Calculated properties

We ran HSE06 on KInTe2 (I4/mcm) and found that its magnetic moment is 0.00 μB/atom.
When Mn12Ge5 (No. 155) is calculated with r2SCAN (remark: the magnetic order is undecided), the magnetic moment is 0.82 μB/atom.
When YBi2Cu2O4Se2 (No. 139) is calculated with r²SCAN+rVV10, the magnetic moment is 0.00 μB/atom.
When Cd2Ge2As3P (No. 5) is calculated with r2SCAN, the magnetic moment is 0.00 μB/atom.
When Nb2Ru3Pt3 (No. 47) is calculated with r2SCAN, the magnetic moment is 0.00 μB/atom.
When Mn3CoGe (P213) is calculated with r2SCAN (remark: the magnetic order is undecided), the magnetic moment is 1.63 μB/atom.
When Nb2B3 (Cmcm) is calculated with r2SCAN, the magnetic moment is 0.00 μB/atom.
We ran r2SCAN on NaCuHfSe3 (No. 62) and found that its magnetic moment is 0.00 μB/atom.
We ran r2SCAN on HfVSi (I4/mmm) (remark: the magnetic order is undecided) and found that its magnetic moment is 0.00 μB/atom.
We ran r²SCAN+rVV10 on RbGaSn (No. 194) and found that its magnetic moment is 0.00 μB/atom.
We ran r²SCAN+rVV10 on double perovskite Cs2AgInF6 and found that its magnetic moment is 0.00 μB/atom.
When C22F14 (C2/m) is calculated with HSE06+D3, the magnetic moment is 0.00 μB/atom.
We ran r2SCAN on CaAs2O6 (P-31m) and found that its magnetic moment is 0.00 μB/atom.
We ran r²SCAN+rVV10 on Cs2K4Co2O5 (No. 136) and found that its magnetic moment is 0.00 μB/atom.
When KInSe2 (No. 43) is calculated with HSE06, the magnetic moment is 0.00 μB/atom.
We ran r²SCAN+rVV10 on Cs2CaBr4 (I4/mmm) and found that its magnetic moment is 0.00 μB/atom.